{"compound": "YB3C3", "space_group": "R3m", "method": "GGA-PBEsol", "cell volume per atom [Å^3/atom]": 10}